Q: What does r²SCAN give for O on N's site in a stack of monoclinic ZrO2(010) between TiN(001) electrodes with 5.5 more O per nm² (4.3 Å inside the electrode from interface 1, at a site bonded to 6 Ti, 9.2×10¹³ per cm²) (remark: one site in one model)?
A: The nearest-neighbor distance of the O atom, to Ti is 2.16 angstrom and the Bader charge of the O atom is -1.46 e.